DFT results

When MoF$_{6}$ on F-terminated wurtzite ZnO(10$\bar{1}$0), 11.9 F per nm² (adsorbed without dissociation, 0.75/nm²) is calculated with HSE06-D3//r2SCAN+rVV10 (remark: not checked against measurements; partly dissociated, with a bond stretched by over 18%; the surface is metastable, as it has a lower form; at best metastable, as a reacted form is lower in r2SCAN+rVV10; a bond of the surface opens), the ΔE$_{ads}$ (negative means binding) is -0.81 eV.

We ran r2SCAN molecular dynamics on the recoil ejection of SiCl from the surface of Cl-covered Si$_{0.5}$Ge$_{0.5}$(100)(2×1) (two Cl per dimer, one on each atom) (7.69 eV center-of-mass recoil of SiCl along the outward normal, with its Si atom 2.03 Å below the highest atom and 3 Si-Ge bonds to the substrate, cell area 1.22 nm², T = 0 K, one trajectory) and found that its SiCl height at 125.2 fs relative to its initial position is 3.57 Å, its SiCl height at 150.55 fs relative to its initial position is 4.03 Å and its SiCl height at 179.85 fs relative to its initial position is 4.52 Å.

We ran RPBE//rev-vdW-DF2 on the reaction Ti(N(CH3)2)2* → Ti(N(CH3)2)* + N(CH3)2* on N/Ti-terminated TiN(100) and found that its activation energy from the adsorbed reactant is 2.11 eV.

We ran r2SCAN-D4//ωB97X-D3(BJ) on gaseous TeI3 (name: tellurium triiodide) (remark: not checked against measurements; probably a little low, as the bonds to iodine come out too short) and found that its EA_vert is 2.74 eV and its anion vertical electron detachment energy (VEDE) is 3.53 eV.

When the gas-phase reaction PtF6 → PtF5 + F is calculated with RPBE//PBE0-D3(BJ) (remark: not checked against measurements; spin-orbit coupling is treated only roughly), the ΔH$_{rxn}$ at 298 K is 252.1 kJ mol⁻¹.

When gaseous SnCp (name: (cyclopentadienyl)tin) is calculated with binary-encounter-Bethe (BEB) theory on Hartree-Fock orbitals with an ωB97M-V threshold (remark: not checked against measurements), the σ$_{ion}$ (total, electron impact, 8 eV) is 0.853 Å², the σ$_{ion}$ (total, electron impact, 10 eV) is 2.02 Å², the σ$_{ion}$ (total, electron impact, 12 eV) is 3.45 Å², the σ$_{ion}$ (total, electron impact, 15 eV) is 5.42 Å², the σ$_{ion}$ (total, electron impact, 20 eV) is 8.67 Å² and the σ$_{ion}$ (total, electron impact, 30 eV) is 13.0 Å².

When an Ca atom inserted into amorphous SiO$_{2}$ (charge state q = +2, arithmetic mean over cells) is calculated with r2SCAN+rVV10 on r2SCAN geometries (remark: not checked against measurements; a learned potential made the glass), the overall barrier to travel 10 Å from the most stable position is 1.06 eV.

We ran ωB97M-V//ωB97X-D3(BJ) on the gas-phase dissociation CF2=CFCH=CH2⁺ → CH2CHCCF2⁺ + F (parent molecule: 1,1,2-trifluoro-1,3-butadiene) (remark: not checked against measurements) and found that its E$_{diss}$ at 0 K is 4.58 eV.

When wurtzite AlN with Ca on 16.7% of the cation sites and Si on 16.7% of the cation sites ((0001) film at +3% biaxial strain, one quasi-random Al32Ca8Si8N48 cell) is calculated with r2SCAN+rVV10, the mean Z*$_{⊥}$(Al), perpendicular to c is 2.60 e, the mean BEC of Al along c is 2.74 e, the mean Z*$_{⊥}$(Ca), perpendicular to c is 2.15 e, the mean BEC of Ca along c is 2.23 e, the mean Z*$_{⊥}$(Si), perpendicular to c is 3.12 e and the mean BEC of Si along c is 3.13 e.

When the polar Pca2₁ phase of Hf$_{0.5}$Zr$_{0.5}$O$_{2}$ with 6.25 cat.% Sc and compensating vacancies on 1.56% of O sites ((111) epitaxial film, -1% biaxial strain, alloy modeled by one Hf$_{15}$Zr$_{15}$Sc$_{2}$O$_{63}$ SQS, polarization reversal of 32 formula units along the lowest path found without constraints) is calculated with GGA-PBEsol (remark: not checked against measurements), the polarization reversal barrier is 24.0 meV per formula unit.

We ran B3LYP-D4/C-PCM on the second intermediate in the aqueous cleavage of the Ge-O bond of Ge(OH)3-OGe(OH)3 (a cluster model of GeO2) by two HF (3 further explicit waters, etchant at 1 mol/L, its parts already together, associative path; at this point: adduct) and found that its Ge–O(leaving group) distance is 1.963 Å, its length of the new Ge-F bond is 1.843 Å and its angle between the newly formed bond and the leaving-group bond is 179 degrees.

We ran r2SCAN+rVV10//rev-vdW-DF2 on SiH$_{2}$Cl adsorbed on the Si-terminated C54 TiSi$_{2}$(111) surface (remark: the same calculation in rev-vdW-DF2 missed its lab check) and found that its ΔE$_{f}$ (vs. SiH$_{4}$(g), HCl(g), H$_{2}$(g)) is -1.34 eV.

We ran r2SCAN on r2SCAN+rVV10 geometries on a surface O atom (bonded to H and 2 Al; donating an H bond to O; 2.5 Å below the adsorbate-free surface's top heavy atom) beside reacted PCl3 (split into Cl2P (on O) and HCl (with H from the slab, with no bond to the surface)) on a-Al$_{2}$O$_{3}$ (7.2 OH/nm²) (at a coverage of 0.90/nm²) (remark: one small patch, and a learned potential made the glass; the surface is metastable, as it has a lower form; other products may be lower) and found that its Bader atomic charge q(O) in the electronic ground state is -1.58 e and its Bader charge on O in the core-hole state, including the charge of the hole is -0.95 e.

We ran RPBE//rev-vdW-DF2 on the reaction CH3CH* → CH3* + CH* on Al-terminated RuAl(100) (remark: not checked against measurements) and found that its reaction energy relative to isolated adsorbed species, without coadsorbate interactions is 0.15 eV.

When the gas-phase abstraction reaction of H atoms with VOCl$_{3}$ to give VOCl$_{2}$ and HCl is calculated with ωB97X-D3(BJ), the length of the reacting V–Cl bond in the first reactant is 2.12 Å, the Mayer bond order of the reacting V-Cl bond in the first reactant is 1.12 and the first reactant's Hirshfeld charge on vanadium is 0.45 e.

We ran r²SCAN on Mo (space group Im$\bar{3}$m, no. 229) (pure shear stress on the (112) plane in the [11$\bar{1}$] direction) (remark: not checked against measurements; in r2SCAN an instability sets in before the peak) and found that its engineering shear strain γ$_{m}$ corresponding to the stress maximum is 35 %.